Simulation summary

We ran HISS on V2Se3Te [R3m] and found that its calculated VBM–CBM gap is 0.00 eV. Experimentally, unstrained AuAl2 (Fm-3m) has a band gap of 0 eV (a metal, no gap). We ran DFT-LDA on purple plague (AuAl₂) (+2% biaxial strain parallel to (111), zero out-of-plane strain) and found that its calculated VBM–CBM gap is 0.00 eV. We ran TM on Cd8S3O2SeTe2 [Pmm2] and found that its reflectance R at λ = 589 nm is 21.91 %, its 589 nm refractive index is 2.713, its extinction coefficient k at 589 nm is 0.333, its 193 nm refractive index is 1.769 and its extinction coefficient k at 193 nm is 1.805. When C₆H₆N₂OS₂ [No. 4] is calculated with HSE06+D3(BJ), the calculated direct gap Eg,dir is 2.787 eV. We ran GGA-PBEsol on KCaTa2O6 [Fm-3m] (on the lattice of KBaTa2O6) and found that its bulk elastic modulus is 176 GPa. We ran PET-OMat-S (machine-learned potential) on Pd2Cd [C2/m] and found that its G_Hill is 38.91 GPa, its Young's modulus (Voigt–Reuss–Hill average) is 105.7 GPa, its ν (Hill average) is 0.358, its longitudinal acoustic velocity (polycrystalline average) is 4.055 km s⁻¹, its aggregate shear-wave velocity VS is 1.905 km s⁻¹ and its Debye temperature (elastic) is 249.3 K. When Ca₂Nb₂Ni₁₁Pd intermetallic [No. 139] is calculated with SevenNet-0 (machine-learned potential), the ΔEf is -0.10 eV/atom. When cadmium mercury zinc selenide (Cd₂Hg₂ZnSe₅) [No. 119] is calculated with PET-MAD-S 1.6 (machine-learned potential), the volume per atom is 27.9 A^3/atom. When barium copper manganese selenide (BaCuMnSe₃) [No. 11] is calculated with vdW-DF, the N(E) within ~0.4 eV of EF is 0.374 states/eV per atom, the spin polarization around the Fermi energy is 86.46 % and the maximum local spin moment is 3.874 Bohr magnetons. When Ag₄Sn intermetallic [No. 12] ((100)-plane biaxial strain: +1.2%) is calculated with r²SCAN, the calculated VBM–CBM gap is 0.00 eV. We ran GGA-PBEsol on Mo₆SnGa intermetallic [No. 123] and found that its volume per atom is 15.7 A^3/atom. We ran GGA-PBEsol on cadmium arsenide (CdAs₂) [No. 98] ((100)-plane biaxial strain: +1.6%) (remark: doubtful: the gap is so narrow that the bands may be crossed or inverted) and found that its calculated direct gap Eg,dir is 0.751 eV.